Calculated properties

HSE06 on r2SCAN geometries gives Te-doped InGaZnO4 (R3m, 11.1% of Ga sites substituted, 1.4×10²¹ cm⁻³) (crystal with separate Ga and Zn layers, neutral dopants in a periodic supercell, undoped r2SCAN lattice parameters, Cs site symmetry, without SOC) (remark: not checked against measurements; another form is close in energy, and other methods may prefer it; the conduction band edge is ill-defined) a doping-induced shift ΔE of the lowest sublevel of the split CB edge for minority-spin electrons of -2.283 eV, a share of the minority-spin CBM spectral weight carried by the lowest split level of 25 %, a doping-induced shift of the second-lowest level of the split conduction band edge (minority spin) of 0.449 eV and a share of the conduction-band-edge spectral weight in its second-lowest split component (minority spin) of 71 %.
r2SCAN gives an oxygen interstitial in ferroelectric orthorhombic HfO2 (total magnetic moment 0 μB for q = +2 and 1 μB for q = +1, metastable configuration at q = +1) (remark: a lower electronic state was found; one charge is never the lowest (negative U); such values missed their lab check) a Franck–Condon relaxation energy in charge state +2 after a vertical transition from charge state +1 of 1.58 eV, a Huang–Rhys S of the final charge state +2 after a vertical transition at the geometry of charge state +1 of 28, an effective phonon frequency ħΩ for charge state +2 in the +2/+1 configuration coordinate diagram of 52 meV, a Franck–Condon relaxation energy in charge state +1 after a vertical transition from charge state +2 of 3.06 eV, a Huang–Rhys S of the final charge state +1 after a vertical transition at the geometry of charge state +2 of 98 and an effective phonon frequency ħΩ for charge state +1 in the +2/+1 configuration coordinate diagram of 29 meV.